First-principles data

r²SCAN gives an O atom (bonded to 2 Ga and 1 Zn; 3.98 Å from the defect) at interstitial H (charge -1; as H on metal; nearest metals Ga at 1.6 Å, Zn at 2.4 Å, Ga at 3.3 Å, Zn at 3.4 Å and Zn at 3.5 Å) in low-density amorphous InGaZnO4 (4.75 g/cm³) (remark: such values missed their lab check; a learned potential made the glass; usually not the lowest form at this charge) a ¹⁷O QCC (C_Q) of 4.97 MHz and a η (EFG) of 0.31.